Computed values

crystal  space group  system  theory  remark  result
scandium titanium oxide Sc$_{2}$Ti$_{2}$O$_{7}$  #227  -  r2SCAN+D4  -  volumetric mass density 4.24 g/cc; energy relative to the most stable decomposition products 79 meV/atom
Mg6Zn7  R-3m  interstitial C  r2SCAN  -  binding energy for single-C insertion -2.04 eV; effective volume of one added carbon atom 4.0 Å3; difference in total cell magnetic moment (with minus without one interstitial C atom) 0.00 Bohr magnetons
zirconium aluminum antimonide Zr$_{10}$Al$_{3}$Sb$_{3}$  #189  -  r2SCAN+rVV10  -  area fraction of {0001} facets in the Wulff shape 5.3 %
Ba4Ta2O9  P63/m  -  HSE06  -  calculated band gap 5.65 eV
sodium indate  #166  -  r2SCAN+rVV10  -  cell volume per atom 12.2 Å^3/atom
intermetallic ThNi$_{2}$In  #51  -  r2SCAN  -  modulus of rigidity 42 GPa; elastic modulus (E) 111 GPa
Rb2MnF8  Pnma  (011) surface  r2SCAN+rVV10  the crystal distorts in a learned potential  ionization potential (semilocal DFT) 7.35 eV; electron affinity χ from a semilocal functional 6.67 eV
barium titanium vanadium oxide BaTiV$_{2}$O$_{8}$  #164  -  r2SCAN  -  modulus of rigidity 37 GPa; elastic modulus (E) 95 GPa